crystal; symmetry; method; formation energy [eV/atom]
TiPtRhZn; I-4m2; MACE-MPA-0 (machine-learned potential); -0.82